DFT results

Formula, Symmetry, Functional, Energy separation between the two highest valence bands [eV]
K2In2SnO6, #12, DFT-r2SCAN, 0.04
KGa(SeO3)2, #62, DFT-r2SCAN, 0.00
C15H13Cl2N3O5, #9, r2SCAN+rVV10, 0.00
Rb2Pb2Ti2O7, P-3m1, DFT-r2SCAN, 0.19